DFT results

cubic indium monoantimonide (InSb) in F4̄3m, No. 216, Si_In at the (111) intrinsic stacking fault, charge state +1 by r2SCAN (VASP) (remark: not checked against measurements; the reference site may not be converged; uncertain by about 0.005 eV from the potential step across the fault) -> dopant segregation energy at the site closest to the fault plane, taken from the side of the polar fault with the lower dopant energy, negative values meaning segregation is favored 0.010 eV, dopant segregation energy at the most favorable site near the fault, taken from the side of the polar fault with the lower dopant energy, negative values meaning segregation is favored 0.000 eV
cubic gallium(III) antimonide (GaSb) in F4̄3m, No. 216, B_Ga at the (111) intrinsic stacking fault, charge state 0 by PBEsol on r2SCAN geometries (remark: not checked against measurements) -> segregation energy at the site closest to the fault plane (negative = bound) 0.021 eV, ΔE_seg (most favorable site near the fault, negative = segregation favored) -0.010 eV
cubic elemental silicon (Si) in Fd3̄m, No. 227, Pt interstitial at the (111) coherent twin boundary, charge state 0 by PBEsol on rescaled r2SCAN geometries (VASP) (remark: not checked against measurements) -> minimum segregation energy over the fault sites (E_seg < 0 when bound) -0.195 eV
Ag in place of one Si atom 0.6 Å below the Co/Si-terminated CoSi(100) surface, Ag relaxes off the site by RPBE on rescaled rev-vdW-DF2 geometries (remark: the same calculation in rev-vdW-DF2 missed its lab check on pure metals) -> impurity segregation energy, E(this site) − E(same site type 4.4 Å deep) -1.20 eV
substitutional C at the Ta site 3.3 Å below the Si-terminated TaSi₂(101̄2) surface, carbon relaxes away from the ideal site by BEEF-vdW on rescaled rev-vdW-DF2 geometries (remark: the same calculation in rev-vdW-DF2 missed its lab check on pure metals; a host atom moved far off its site; reference state: a host atom moved far off its site; reference state: metastable, as the impurity lies lower away from the site) -> impurity segregation energy, E(this site) − E(same site type 4.2 Å deep) -0.99 eV
Nb in Im-3m, La on Nb's site at the top of the slip by 1/2[1-11] on (110) by r2SCAN (remark: not checked against measurements) -> segregation energy at the site closest to the fault plane (negative = bound) -0.466 eV, change in fault energy per 1% of sites, estimated for a dilute random solid solution -7.9 mJ/m²
cubic gold (Au) in Fm3̄m, No. 225, Si substituting for Au at the unstable stacking fault for 1/6[112̄] slip on (111) by RPBE on r2SCAN geometries (remark: not checked against measurements) -> segregation energy at the site closest to the fault plane (negative = bound) -0.073 eV
SiC in P63mc, Si on C's site at the single Shockley stacking fault (4,2) on (0001), 6H polytype, Zhdanov numbers counted towards the Si face, charge 0 by PBEsol on r2SCAN geometries (remark: not checked against measurements) -> segregation energy at the site closest to the fault plane (negative = bound) 0.000 eV
GaN in P63mc, Sb on Ga's site at the I1 stacking fault on (0001), charge 0 by PBEsol on r2SCAN geometries (remark: not checked against measurements; a lower structure may be missing) -> segregation energy at the site closest to the fault plane (negative = bound) -0.003 eV
Cu(110) with one Cu atom 2.5 Å below the surface replaced by B by BEEF-vdW on rescaled rev-vdW-DF2 geometries (remark: the same calculation in rev-vdW-DF2 missed its lab check on pure metals; reference state: a whole plane shifted sideways, so it may depend on the slab's size) -> impurity segregation energy, E(this site) − E(same site type 3.7 Å deep) -0.07 eV
hexagonal elemental ruthenium (Ru) in P6₃/mmc, No. 194, Mo solute atom at an Ru lattice site, coherent TB on (101̄2), by PBEsol on r2SCAN geometries (remark: not checked against measurements) -> segregation energy E_seg at the fault-plane site with the smaller atomic volume, negative if segregation is favourable 0.024 eV, ΔE_seg (most favorable site near the fault, negative = segregation favored) -0.287 eV
cubic platinum (Pt) in Fm3̄m, No. 225, In solute atom at an Pt lattice site, coherent TB on (111), by PBEsol on r2SCAN geometries (remark: not checked against measurements) -> segregation energy at the site closest to the fault plane (negative = bound) -0.048 eV, ΔE_seg (most favorable site near the fault, negative = segregation favored) -0.069 eV
single Cu-for-Mo substitution in the uppermost atomic plane of Mo(111) by rev-vdW-DF2 (remark: this method missed its lab check on pure metals; reference state: run without spin, though it may be magnetic) -> impurity segregation energy, E(this site) − E(same site type 5.2 Å deep) -1.62 eV
Ge in Fd-3m, Si on Ge's site at the extrinsic stacking fault on (111), charge 0 by HSE06 on r2SCAN geometries (VASP) (remark: not checked against measurements) -> segregation energy at the site closest to the fault plane (negative = bound) -0.008 eV
cubic indium monophosphide (InP) in F4̄3m, No. 216, Ca solute atom at an In lattice site, coherent TB on (111),, ortho-twin, in the -1 charge state by HSE06 on r2SCAN geometries (VASP) (remark: not checked against measurements; uncertain by about 0.005 eV from the potential step across the fault) -> dopant segregation energy at the site closest to the fault plane, taken from the side of the polar fault with the lower dopant energy, negative values meaning segregation is favored -0.032 eV
cubic elemental tantalum (Ta) in Im3̄m, No. 229, Mo substituting for Ta at the unstable stacking fault for 1/2[11̄1] slip on (110) by r2SCAN (remark: not checked against measurements) -> segregation energy at the site closest to the fault plane (negative = bound) 0.221 eV, ΔE_seg (most favorable site near the fault, negative = segregation favored) 0.004 eV, change in fault energy per 1% of sites, estimated for a dilute random solid solution 11.4 mJ/m²